Computed values

Q: What does DFT (PBEsol) give for the scandium aluminum indium oxide Sc2AlInO6 (Cm) (remark: doubtful: it includes the strain energy of another functional's geometry)?
A: The formation energy referenced to the C2/m phases of ScAlO3 and ScInO3 is 45.87 meV/atom.